Calculated properties

Within PBEsol on r2SCAN geometries, a Pd interstitial (Pd(i)) in N6Ta5 in P63/mcm, hexagonal (remark: not checked against measurements) is found to have a Pd defect formation energy (reference: elemental bulk Pd) of 3.99 eV.
Within optB86b-vdW on r2SCAN geometries, a Rh-for-N substitution (Rh(N)) in NNb in P-6m2, hexagonal (remark: not checked against measurements) is found to have a heat of solution of rhodium (references: bulk Rh, N2) of 8.77 eV.